Simulation summary

* rhombohedral Cd6HgS4Se3 [R3m, No. 160], neutral Hg-on-S antisite (site 1 of 4), 42-atom cell, from the pure elements: MS0 (remark: doubtful: it includes the strain energy of another functional's geometry) formation energy 3.38 eV
* rhombohedral TiMo7 [R-3m, No. 166], neutral Ti monovacancy, 32-atom cell, Ti-rich: DFT (PBEsol) formation energy 4.10 eV
* tetragonal CsNa2CuO2 [I4/mmm, No. 139], neutral Na monovacancy, 30-atom cell, from the pure elements: DFT (PBEsol) formation energy 1.75 eV
* trigonal NbW3Se6Te2 [P3m1, No. 156], neutral Nb-on-Te antisite (site 1 of 2), 36-atom cell, from the pure elements: rVV10 formation energy 2.51 eV
* Ag3Cu4 [P1], neutral Cu vacancy (next to 5 Ag and 7 Cu), 35-atom cell, Cu-rich: WC (remark: doubtful: it includes the strain energy of another functional's geometry) formation energy 1.18 eV
* Ba2Zn3Ga4Sn [P-4m2], neutral Ba interstitial, 30-atom cell, from the pure elements: r2SCAN+SOC (remark: doubtful: it includes the strain energy of another functional's geometry) formation energy 2.62 eV
* trigonal HfZr2PtTe8 [P3m1, No. 156], neutral Te monovacancy (site 3 of 8), 36-atom cell, from the pure elements: DFT (LDA) (remark: doubtful: it includes the strain energy of another functional's geometry) formation energy 2.54 eV
* monoclinic Ga3Al5PAs7 [Pm, No. 6], neutral As monovacancy (site 7 of 7), 32-atom cell, from the pure elements: DFT (PBEsol) formation energy 3.58 eV
* orthorhombic ZrCoGa2 [Cmcm, No. 63], neutral interstitial N, 32-atom cell, from the pure elements: DFT (r2SCAN) formation energy 0.20 eV
* orthorhombic In2Ga2PAs3 [Fmm2, No. 42], neutral Ga monovacancy, 32-atom cell, from the pure elements: DFT (r2SCAN) formation energy 3.81 eV
* tetragonal La2Sb [P4/nmm, No. 129], neutral Sb monovacancy, 24-atom cell, La-rich: DFT (r2SCAN) formation energy 1.41 eV
* tetragonal Sr2Au4InGa3 [P-4m2, No. 115], neutral Sr monovacancy, 30-atom cell, from the pure elements: r2SCAN+SOC (remark: doubtful: it includes the strain energy of another functional's geometry) formation energy 3.56 eV
* triclinic Ta5Ni4P4 [P-1, No. 2], neutral Ta monovacancy (11-fold site), 26-atom cell, from the pure elements: DFT (PBEsol) formation energy 2.41 eV
* Ca3Mg3In8 [C2/m], neutral Mg vacancy (next to 6 In and 2 Mg), 28-atom cell, from the pure elements: DFT (PBEsol) formation energy 0.47 eV
* orthorhombic Sr2Rh4BiSb3 [C222, No. 21], neutral Sb monovacancy (5-fold site), 30-atom cell, from the pure elements: DFT (r2SCAN) formation energy 3.43 eV
* trigonal In2GaAl3As6 [P31m, No. 157], neutral In-on-Al antisite, 36-atom cell, from the pure elements: hybrid DFT (HSE06) (remark: doubtful: it includes the strain energy of another functional's geometry) formation energy 0.53 eV
* monoclinic Ca3Mg2Ga4 [C2/m, No. 12], neutral interstitial H, 27-atom cell, from the pure elements: N12 (remark: doubtful: it includes the strain energy of another functional's geometry) formation energy -0.09 eV
* cubic SrLaCoH6 [F-43m, No. 216], neutral La interstitial, 36-atom cell, from the pure elements: rev-vdW-DF2 (remark: doubtful: it includes the strain energy of another functional's geometry) formation energy 4.61 eV
* triclinic Sn4Ge4SeTe7 [P1, No. 1], neutral Se-on-Ge antisite (site 1 of 4), 32-atom cell, from the pure elements: DFT (LDA) (remark: doubtful: it includes the strain energy of another functional's geometry) formation energy 1.07 eV
* orthorhombic ZnP2O4H4 [Pmma, No. 51], neutral P interstitial, 44-atom cell, from the pure elements: r2SCAN+D3(BJ) formation energy 1.51 eV
* rhombohedral Zr2Fe3Ni [R-3m, No. 166], neutral Fe-on-Ni antisite, 24-atom cell, from the pure elements: DFT (PBEsol) (remark: not the ground state) formation energy 0.12 eV
* tetragonal Ti2TaFe [P4/mmm, No. 123], neutral Ta-on-Fe antisite, 32-atom cell, from the pure elements: DFT (r2SCAN) formation energy 1.76 eV
* Zn2SSe [Cm], neutral Se vacancy (site 1 of 4), 32-atom cell, from the pure elements: rev-vdW-DF2 (remark: doubtful: it includes the strain energy of another functional's geometry) formation energy 2.84 eV
* monoclinic La4As2SbBi [P2/m, No. 10], neutral La monovacancy (next to 3 As, 1 Bi and 2 Sb), 32-atom cell, from the pure elements: r2SCAN+SOC (remark: doubtful: it includes the strain energy of another functional's geometry) formation energy 5.88 eV
* tetragonal TiTa2Mo5 [I4/mmm, No. 139], neutral Ta monovacancy, 32-atom cell, from the pure elements: hybrid DFT (HSE06) (remark: doubtful: it includes the strain energy of another functional's geometry) formation energy 4.86 eV
* tetragonal WPt2Cu [P4/mmm, No. 123], neutral Cu-on-Pt antisite, 32-atom cell, from the pure elements: DFT (PBEsol) formation energy 0.88 eV
* trigonal Cr3N [P312, No. 149], neutral Cr-on-N antisite, 24-atom cell, N-rich: rev-vdW-DF2 (remark: doubtful: it includes the strain energy of another functional's geometry) formation energy 6.12 eV
* monoclinic In2Ga2S3Te [Pm, No. 6], neutral In interstitial, 32-atom cell, from the pure elements: PET-OMAD-S (machine-learned potential) formation energy 1.44 eV
* tetragonal Cs3PdH5 [P4/mbm, No. 127], neutral H monovacancy (6-fold site), 36-atom cell, from the pure elements: mBEEF (remark: doubtful: it includes the strain energy of another functional's geometry) formation energy 1.14 eV
* orthorhombic Sc4In3N7 [Imm2, No. 44], neutral N monovacancy (site 1 of 7), 28-atom cell, from the pure elements: DFT (PBEsol) formation energy 2.03 eV
* trigonal Ti5NbCN5 [P3m1, No. 156], neutral Ti monovacancy (site 5 of 5), 48-atom cell, from the pure elements: hybrid DFT (HSE06) (remark: doubtful: it includes the strain energy of another functional's geometry) formation energy 2.98 eV
* InGa3Al3As7 [R3m], neutral As-on-Al antisite (site 3 of 3), 42-atom cell, from the pure elements: DFT (r2SCAN) formation energy 2.67 eV